Simulation summary

[r2SCAN+rVV10] beryllium sulphide (BeS) (space group P-3m1, No. 164): volume = 15.8 Å³/atom
[r2SCAN+SOC] Sr4Pt (space group P2/m, No. 10): volume = 46.3 Å³/atom
[HISS+SOC] stannite Cu2ZnSiTe4 (space group I-42m), +1.2% biaxial strain in the (100) plane: volume = 26.9 Å³/atom
[DFT-PBEsol] TiNbMoCo (space group F-43m, No. 216): volume = 14.5 Å³/atom